DFT results

r²SCAN+rVV10 run on C9H4MnN2O4 (P21/c) finished: average Bader charge of Mn = 1.56 e, average Bader charge of C = 0.59 e, average Bader charge of O = -1.29 e, average Bader charge of N = -1.35 e, average Bader charge of H = 0.24 e
r²SCAN run on Ta2BSb (P63/mmc) finished: average Bader charge of Ta = 1.31 e, average Bader charge of B = -1.76 e, average Bader charge of Sb = -0.86 e
r²SCAN run on Li3Sr2C6O6N6F (P63/m) finished: average Bader charge of Li = 0.91 e, average Bader charge of Sr = 1.69 e, average Bader charge of C = 1.84 e, average Bader charge of O = -1.35 e, average Bader charge of N = -1.36 e, average Bader charge of F = -0.90 e
r²SCAN+U run on Li2CoFeO4 (C2/c) finished: average Bader charge of Li = 0.90 e, average Bader charge of Co = 1.69 e, average Bader charge of Fe = 1.87 e, average Bader charge of O = -1.34 e
r²SCAN+rVV10 run on C13H21NO4S (C2) finished: average Bader charge of C = 0.16 e, average Bader charge of H = 0.06 e, average Bader charge of O = -1.26 e, average Bader charge of N = -1.33 e, average Bader charge of S = 3.06 e
r²SCAN+rVV10 run on RbCu2TaTe4 (Ama2) finished: average Bader charge of Rb = 0.83 e, average Bader charge of Cu = 0.13 e, average Bader charge of Ta = 1.40 e, average Bader charge of Te = -0.62 e
r²SCAN run on V6GaP (Pm-3) finished: average Bader charge of V = 0.47 e, average Bader charge of Ga = -1.18 e, average Bader charge of P = -1.65 e
r²SCAN run on Nb2WMo8 (C2/m) finished: average Bader charge of Nb = 0.52 e, average Bader charge of W = -0.13 e, average Bader charge of Mo = -0.11 e
r²SCAN run on Ca2NiPdN (P4/mmm) finished: average Bader charge of Ca = 1.39 e, average Bader charge of Ni = 0.09 e, average Bader charge of Pd = -1.36 e, average Bader charge of N = -1.50 e
r²SCAN run on Ti3Co4Sn (P4/mmm) finished: average Bader charge of Ti = 1.35 e, average Bader charge of Co = -0.98 e, average Bader charge of Sn = -0.13 e
r²SCAN run on PdAu4 (C2/m) finished: average Bader charge of Pd = 0.09 e, average Bader charge of Au = -0.02 e
r²SCAN run on Cu3Si (Pmmn) finished: average Bader charge of Cu = -0.01 e, average Bader charge of Si = 0.03 e
r²SCAN run on VRh3Pt12 (P4/mmm) finished: average Bader charge of V = 1.43 e, average Bader charge of Rh = 0.26 e, average Bader charge of Pt = -0.18 e
r²SCAN+U run on CaVSi2O6 (C2/c) finished: average Bader charge of Ca = 1.63 e, average Bader charge of V = 1.56 e, average Bader charge of Si = 3.32 e, average Bader charge of O = -1.64 e
r²SCAN run on Sr4ZnTi3O12 (Im-3m) finished: average Bader charge of Sr = 1.64 e, average Bader charge of Zn = 1.49 e, average Bader charge of Ti = 2.32 e, average Bader charge of O = -1.25 e
r²SCAN run on Pd4Si (P4/nbm) finished: average Bader charge of Pd = -0.29 e, average Bader charge of Si = 1.14 e
r²SCAN+rVV10 run on Cd2SnS4 (I-4) finished: average Bader charge of Cd = 0.91 e, average Bader charge of Sn = 1.58 e, average Bader charge of S = -0.85 e
r²SCAN+rVV10 run on Y5RhTe4 (I4/mmm) finished: average Bader charge of Y = 1.64 e, average Bader charge of Rh = -2.23 e, average Bader charge of Te = -1.49 e
r²SCAN run on antiperovskite Sc3InN (Pm-3m) finished: average Bader charge of Sc = 1.48 e, average Bader charge of In = -2.35 e, average Bader charge of N = -2.08 e
r²SCAN+rVV10 run on C16H13BrN2O3 (Cc) finished: average Bader charge of C = 0.18 e, average Bader charge of H = 0.20 e, average Bader charge of O = -1.21 e, average Bader charge of N = -0.84 e, average Bader charge of Br = -0.09 e
r²SCAN+rVV10 run on La6AsP3S2 (C2/m) finished: average Bader charge of La = 1.67 e, average Bader charge of As = -1.71 e, average Bader charge of P = -1.80 e, average Bader charge of S = -1.46 e
r²SCAN run on Ag2Au (Immm) finished: average Bader charge of Ag = 0.15 e, average Bader charge of Au = -0.29 e
r²SCAN+rVV10 run on C6H15N3O7 (C2/c) finished: average Bader charge of C = 0.66 e, average Bader charge of H = 0.29 e, average Bader charge of O = -0.97 e, average Bader charge of N = -0.48 e
r²SCAN run on ZrAgSn (P63mc) finished: average Bader charge of Zr = 1.25 e, average Bader charge of Ag = -0.68 e, average Bader charge of Sn = -0.57 e